DFT results

Compound  Symmetry  Case  Theory  Remark  Result  observed
AgBr₂Cl₂K₂Li  Pmm2, #25  -  CAM-B3LYP  -  theoretical band gap 6.62 eV  -
BiInSnTe₄  -  2D sheet, uniaxial strain of +2% parallel to the shortest primitive vector  PBEsol  doubtful  electron affinity 4.87 eV  -
As₈InPbSi₂Zn₄  Amm2, #38  +1% uniaxial strain parallel to [010]  r2SCAN  -  lattice constant a 8.110 Å; lattice constant b 8.219 Å; lattice constant c 11.32 Å; density 5.453 g/cm³; mean distance to the nearest neighbour 2.426 Å; shortest distance from In to its first shell of neighbours 2.636 Å  -
Al₈Au  I4/mmm, #139  under biaxial strain of +1.5% in the (100) plane  r2SCAN  -  lattice constant c 4.036 Å; density 4.692 g/cm³; mean distance to the nearest neighbour 2.798 Å; shortest distance from Al to its first shell of neighbours 2.794 Å; longest distance from Al to its first shell of neighbours 2.881 Å; strain normal to the (100) plane -0.990 %  -
Pt5Ni3  P4/mmm  spins ferromagnetic  r2SCAN  -  density of states within about 0.4 eV of the Fermi level 0.963 states/eV per atom; spin polarisation near the Fermi level -49.73 %; largest spin moment on one atom 1.008 μB  -
Kr  Fm3̄m, #225  under 4 GPa  rSCAN  -  electron effective mass 0.38 electron masses  Kr (solid, Fm-3m) at ambient pressure: electron mass = 0.5 m_e (from Wannier series of methyl iodide impurity, impurity absorption spectra)
RhNi4  I4/mmm  -1% biaxial strain in the (001) plane  PBEsol  doubtful: the k-mesh, or the interpolation on it, may be too coarse  magnetocrystalline anisotropy (positive for an easy axis) 0.003 meV/atom; magnetocrystalline anisotropy per volume (positive for an easy axis) 0.045 MJ/m³  -
Cu₂GeTe₄Zn  I4̄2m, #121  -  HSE06  -  theoretical band gap 0.39 eV  -